DFT results

When ZrSiO4 (I41/amd) is calculated with a learned potential, quasi-harmonic to first order, on a structure that the potential relaxed and DFT didn't, the αL (directional avg., 300 K, ML potential) is 2.5 ppm/°C, the average linear CTE (300–1000 K, MLIP) is 3.6 ppm/°C, the mean Grüneisen constant at 300 K using a machine-learned force field is 0.68, the αV KT (300 K, ML potential) is 1.70 MPa/K, the a-axis CTE at 300 K (MLIP) is 1.7 ppm/°C and the MLIP-predicted axial thermal expansion coefficient αb at 300 K is 1.7 ppm/°C. When it is measured, the linear thermal expansion coefficient is 4.2 10⁻⁶/K (zircon, 293 to 1273 K), the Grüneisen parameter is 0.99 (zircon, from thermal expansion, bulk modulus and specific heat, from elastic constants) and the linear thermal expansion coefficient is 3.7 10⁻⁶/K (single crystal, in the basal plane, average coefficient).
We ran a learned potential, quasi-harmonic to first order, on a structure that the potential relaxed and DFT didn't on ordered Mg0.5Zn0.5TiO3 (No. 146) and found that its αL (directional avg., 300 K, ML potential) is 8.3 ppm/°C, its average linear CTE (300–1000 K, MLIP) is 10.0 ppm/°C, its mean Grüneisen constant at 300 K using a machine-learned force field is 1.51, its αV KT (300 K, ML potential) is 4.53 MPa/K, its a-axis CTE at 300 K (MLIP) is 6.9 ppm/°C and its MLIP-predicted axial thermal expansion coefficient αb at 300 K is 6.9 ppm/°C.
We ran a learned potential, quasi-harmonic to first order, on a structure that the potential relaxed and DFT didn't on N2TiZr2 (No. 12) and found that its αL (directional avg., 300 K, ML potential) is 5.5 ppm/°C, its average linear CTE (300–1000 K, MLIP) is 6.5 ppm/°C, its mean Grüneisen constant at 300 K using a machine-learned force field is 1.39 and its αV KT (300 K, ML potential) is 3.36 MPa/K.
We ran a learned potential, quasi-harmonic to first order, on a structure that the potential relaxed and DFT didn't on Ba2MnTe3 (No. 62) and found that its αL (directional avg., 300 K, ML potential) is 15.8 ppm/°C, its mean Grüneisen constant at 300 K using a machine-learned force field is 1.42, its αV KT (300 K, ML potential) is 1.59 MPa/K, its a-axis CTE at 300 K (MLIP) is 18.4 ppm/°C, its MLIP-predicted axial thermal expansion coefficient αb at 300 K is 13.6 ppm/°C and its coefficient of linear thermal expansion parallel to c at 300 K (machine learning force field) is 15.2 ppm/°C.
We ran a learned potential, quasi-harmonic to first order, on a structure that the potential relaxed and DFT didn't on wurtzite CdTe (P63mc) and found that its αL (directional avg., 300 K, ML potential) is 4.8 ppm/°C, its average linear CTE (300–1000 K, MLIP) is 5.1 ppm/°C, its mean Grüneisen constant at 300 K using a machine-learned force field is 0.55, its αV KT (300 K, ML potential) is 0.65 MPa/K, its a-axis CTE at 300 K (MLIP) is 4.8 ppm/°C and its MLIP-predicted axial thermal expansion coefficient αb at 300 K is 4.8 ppm/°C. Measurements on CdTe (zincblende, F-43m) find a linear thermal expansion coefficient of 4.9 10⁻⁶/K (average) and a Grüneisen parameter of -0.85 (low-temperature limit, from thermal expansion).
We ran a learned potential, quasi-harmonic to first order, on a structure that the potential relaxed and DFT didn't on antiperovskite Sc3InN (Pm-3m) and found that its αL (directional avg., 300 K, ML potential) is 8.3 ppm/°C, its average linear CTE (300–1000 K, MLIP) is 9.3 ppm/°C, its mean Grüneisen constant at 300 K using a machine-learned force field is 1.40, its αV KT (300 K, ML potential) is 2.88 MPa/K, its a-axis CTE at 300 K (MLIP) is 8.3 ppm/°C and its MLIP-predicted axial thermal expansion coefficient αb at 300 K is 8.3 ppm/°C.
When AlBaN7O2Si5 (No. 1) is calculated with a learned potential, quasi-harmonic to first order, on a structure that the potential relaxed and DFT didn't, the αL (directional avg., 300 K, ML potential) is 1.1 ppm/°C, the average linear CTE (300–1000 K, MLIP) is 2.5 ppm/°C, the mean Grüneisen constant at 300 K using a machine-learned force field is 0.27 and the αV KT (300 K, ML potential) is 0.53 MPa/K.
When zinc-blende ZnSe (F-43m) is calculated with a learned potential, quasi-harmonic to first order, on a structure that the potential relaxed and DFT didn't, the αL (directional avg., 300 K, ML potential) is 6.8 ppm/°C, the average linear CTE (300–1000 K, MLIP) is 7.3 ppm/°C, the mean Grüneisen constant at 300 K using a machine-learned force field is 0.80, the αV KT (300 K, ML potential) is 1.39 MPa/K, the a-axis CTE at 300 K (MLIP) is 6.8 ppm/°C and the MLIP-predicted axial thermal expansion coefficient αb at 300 K is 6.8 ppm/°C. Experimentally, it has a linear thermal expansion coefficient of 7.57 10⁻⁶/K (CVD material), a Grüneisen parameter of 0.75 (high-temperature value, thermal expansion) and a linear thermal expansion coefficient of 7 10⁻⁶/K (298 K, approximate value).